DFT results

Q: What does PBE+U give for MnO(OH) (P1, triclinic) (remark: the magnetic order is undecided)?
A: The largest atomic moment is 3.52 μB, the magnetisation is 1.19 T and the lead of parallel spins over the best other order is 1 meV per magnetic atom.

Task: estimate the GGA-PBE result for Li<sub>2</sub>MnS<sub>3</sub> (C2/m, monoclinic).
Answer: energy of formation -0.95 eV/atom

Q: What does r²SCAN give for TiFe<sub>6</sub>Ga<sub>6</sub> (P6/mmm, hexagonal)?
A: The density is 7.47 g/cm³, the cohesive energy is 4.03 eV/atom and the states at Fermi level is 0.392 per eV per atom.

Q: What does r²SCAN give for LaMg<sub>2</sub>FeNi<sub>8</sub> (R-3m, rhombohedral)?
A: The density is 7.25 g/cm³, the cohesive energy is 4.28 eV/atom and the states at Fermi level is 0.828 per eV per atom.

Q: What does GGA-PBE give for CoAlCr2O6 (R3)?
A: The net moment is 0.00 μB/atom.

Q: What does GGA-PBE give for TlNiCl<sub>3</sub> (P6<sub>3</sub>/mmc, hexagonal)?
A: The volume is 25.0 Å³/atom.

Q: What does HSE give for BaZr(BO<sub>3</sub>)<sub>2</sub> (R-3, rhombohedral)?
A: The calculated least direct gap is 6.16 eV, the density is 4.36 g/cm³ and the energy above competing phases is -25 meV/atom.

Q: What does r2SCAN+rVV10 give for RbTcCl<sub>5</sub> (C2/c, monoclinic)?
A: The energy of formation is -1.43 eV/atom.

Task: estimate the r²SCAN result for RbPt4P (P-1) (no spin).
Answer: energy of formation -0.31 eV/atom

Q: What does r2SCANh give for LiThNSe (P4/nmm, tetragonal)?
A: The calculated band gap is 3.29 eV.

Task: estimate the r²SCAN result for Rb3BiF6 (P-31c).
Answer: energy of formation -2.75 eV/atom

Q: What does r2SCAN+rVV10 give for Zr₂TiI₆ (P3̄m1, no. 164)?
A: The net moment is 0.00 μB/atom.